Simulation summary

Q: What does r2SCAN+rVV10 give for C18H10ClN3O3 (P-1)?
A: The field gradient Vzz (Cl) is 35.1 ×10²¹ V/m², the field gradient's asymmetry (Cl) is 0.11, the quadrupole coupling size (Cl) is 69.2 MHz and the highest NQR line (Cl) is 34.7 MHz.